Formula; Method; Remark; ΔE_f (vs. Ru(s), CH4(g), H2(g)) [eV]
Ru(C2H5)Cp adsorbed on Ru(10-15); r2SCAN+rVV10//rev-vdW-DF2; the same calculation in rev-vdW-DF2 missed its lab check; 4.96